Simulation summary

Formula	Space group	Case	Theory	Remark	Result	experiment
CdGaSbS	R3m	-	r2SCAN+rVV10	-	density 5.20 g/cm3; formation energy with respect to competing phases 15 meV atom⁻¹; crystal binding energy relative to isolated atoms 3.03 eV atom⁻¹	-
Ba₂CoO₄	Pnma	-	HSE06 (on a learned potential's structures, which DFT didn't relax again where its forces were small, with any size correction from that potential's own relaxations, and in HSE06's lattice)	here with no correction for the supercell's size	copper interstitial migration energy along the most favorable pathway (HSE06) 0.561 eV	-
In₂Te₅	C2/m	(201̄) facet	r2SCAN+rVV10	-	E_vac − E_VBM 5.15 eV	-
HgCd₂SeS₂	Cmc2₁	-	HSE06 hybrid DFT	-	theoretical minimum direct energy gap 1.39 eV	-
BaTa₂O₆	P4/m	-	r2SCAN meta-GGA	-	heat of formation -3.27 eV atom⁻¹	-
HfTi₄N₄	C2/m	(312̄) facet	r2SCAN meta-GGA	-	work function φ 2.76 eV	-
Ba₃MnO₅	I4/mcm	-	r2SCAN+U	-	bulk elastic modulus 79 GPa	-
InAlN2	P3m1	-	HSE06 hybrid DFT	-	theoretical electronic band gap 2.11 eV	Al0.5In0.5N (alloy, wurtzite, P63mc): optical gap 2.56 eV (film, sputtered on sapphire, degenerate n-type 10^20-10^21 cm-3, Burstein-Moss shifted)
Sc₅Te₄	I4/m	(310) facet	r2SCAN+rVV10	-	surface energy γ 0.64 J/m²	-
beta-Y₅Mg₂₄	-	-	r2SCAN meta-GGA	-	theoretical electronic band gap 0.00 eV	-
Zr₂C	P3̄m1	(011̄2) facet	r2SCAN meta-GGA	-	work function φ 3.26 eV	-
Sc₂OsAl	P4/mmm	(001) facet	r2SCAN+rVV10	-	surface energy γ 1.66 J/m²	-